Simulation summary

When WS2 (P63/mmc) (+4.5% uniaxial strain along [1-100]) is calculated with GFN1-xTB (tight binding), the calculated E_gap is 1.43 eV. Experiment gives unstrained WS2 (P63/mmc) a band gap of 1.35 eV (indirect).

We ran DFT (PBEsol) on La2Si2O7 (P21/m) and found that its calculated E_gap is 4.90 eV.